DFT results

According to DFT (PBEsol), Ti5CN4 (I4/mmm) has an energy of formation of -1.74 eV per atom.

According to r2SCAN meta-GGA, Ta2C (P-31m) has an energy of formation of -0.67 eV per atom. Measurements on Ta2C (cph metal sublattice) find a formation enthalpy of -210 kJ/mol (298 K).

At the PET-MAD-S 1.6 (machine-learned potential) level, RuRhPt2Al4 (P4mm) shows an energy of formation of -1.01 eV per atom.

At the OFR2 level, Sc2PdZn6 (C2/m) (remark: doubtful: it includes the strain energy of another functional's geometry) shows an energy of formation of -0.36 eV per atom.

At the r2SCAN meta-GGA level, Zr3AuC (Cmcm) shows an energy of formation of -0.79 eV per atom.

According to r2SCAN+SOC, Cs2BaSn2S4 (C2/m) (remark: doubtful: it includes the strain energy of another functional's geometry) has an energy of formation of -1.28 eV per atom.

According to DFT-LDA, Sc2SnO2 (I4/mmm) has an energy of formation of -2.76 eV per atom.

According to DFT-LDA, a sheet of Ga4TeSeS2 (Pm) (1 layer) (remark: doubtful: it includes the strain energy of another functional's geometry) has an energy of formation of -0.52 eV per atom.

At the DFT-LDA level, PbSi4 (Imm2) (remark: doubtful: it includes the strain energy of another functional's geometry) shows an energy of formation of 0.22 eV per atom.

At the SOGGA level, Co3PdNi2 (P3m1) (remark: doubtful: it includes the strain energy of another functional's geometry) shows an energy of formation of 0.08 eV per atom.

According to SevenNet-0 (machine-learned potential), Tl2MnCl2Br4 (I4/mmm) has an energy of formation of -0.91 eV per atom.

According to r2SCAN meta-GGA, UGeTe (I4/mmm) (remark: doubtful: it includes the strain energy of another functional's geometry) has an energy of formation of -0.69 eV per atom.

At the PET-OMat-S (machine-learned potential) level, TaS3 (P21/m) (remark: doubtful: it includes the strain energy of another functional's geometry) shows an energy of formation of -0.78 eV per atom.

According to r2SCAN+SOC, PtAg2 (P2/m) has an energy of formation of -0.02 eV per atom.

At the rVV10 level, a two-dimensional (2D) nanosheet of TiSn3S2Se6 (Cm) (1L) shows an energy of formation of -0.43 eV per atom.

According to MS-B86bl, Cd4Zn4S3Se5 (P3m1) (remark: doubtful: it includes the strain energy of another functional's geometry) has an energy of formation of -0.58 eV per atom.

At the HSE06 hybrid DFT level, Rb2ZrBr6 (Fm-3m) shows an energy of formation of -1.85 eV per atom.

At the revTPSS level, ordered IrSbSe0.5S0.5 (P21) (remark: doubtful: it includes the strain energy of another functional's geometry) shows an energy of formation of -0.44 eV per atom.

According to r2SCAN+SOC, Ru3RhAl4 (P4/mmm) (remark: doubtful: it includes the strain energy of another functional's geometry) has an energy of formation of -0.85 eV per atom.

At the BEEF-vdW level, Ba2MgAgAl4 (C2/m) shows an energy of formation of -0.12 eV per atom.

According to HSE06 hybrid DFT, Pb6STeSe4 (Cm) has an energy of formation of -0.57 eV per atom.

According to DFT-LDA, K3NaAu2As2 (Pm) (remark: doubtful: it includes the strain energy of another functional's geometry) has an energy of formation of -0.48 eV per atom.

At the HSE06 hybrid DFT level, ordered YGa0.2Al0.8 (P4/mmm) (remark: doubtful: it includes the strain energy of another functional's geometry) shows an energy of formation of -0.52 eV per atom.

According to PET-OMAD-S (machine-learned potential), LaCdInGaAl4 (P4mm) has an energy of formation of -0.09 eV per atom.